Computed values

GFN1-xTB (tight binding) predicts that ordered InP0.5As0.5 (R3m, No. 160) (biaxially strained by -1.2% in the (11-20) plane) has an E_strained − E_unstrained of 2.212 meV per atom and a mean in-plane stress σ∥ (positive = tensile) of -1.069 GPa.